Calculated properties

HfZr2TiO8 (Amm2) was studied in LDA, where its theoretical direct gap E$_g$,dir equals 2.805 eV.
ordered Cd$_{0.5}$Zn$_{0.5}$WO$_4$ (P2, #3) (-3% biaxial strain in the (001) plane, other dimensions held) was studied in PBEsol, where its nearest-neighbor distance averaged over all atoms equals 1.879 Å, its shortest O–neighbor distance in the first coordination shell equals 1.791 Å and its maximum distance from O to its first-shell neighbors equals 2.397 Å.
ordered VS$_{0.5}$Se$_{1.5}$ (P3m1, #156) (on the lattice of W2SSe3) was studied in HSE03, where its maximum local spin moment equals 1.138 μ_B.
Within GFN1-xTB (tight binding), Ga$_3$P$_2$As (P3m1, #156) (on the lattice of In3P2As) (remark: without LO-TO splitting) is found to have a highest Γ-point phonon frequency of 259 cm-1.